The reaction O-H* + Cu(hfac)2 → O-Cu(hfac)* + Hhfac (first ligand exchange) on hydroxylated α-cristobalite SiO2(101) with 4.9 single silanols per nm² (A = 1.63 nm² per surface cell) was studied in r2SCAN+rVV10 (remark: not checked against measurements), where its binding energy before reaction (negative if bound) equals -1.36 eV, its E(separated products) − E(separated reactants) equals 0.41 eV, its product-complex energy relative to the separated reactants (products adsorbed, not yet desorbed) equals -0.51 eV and its E_des of the gaseous product equals 0.92 eV.